r2SCAN+rVV10 gives Mo2CrMn3 (R-3m) a DOS within ~0.4 eV of E_F of 1.235 states/eV per atom.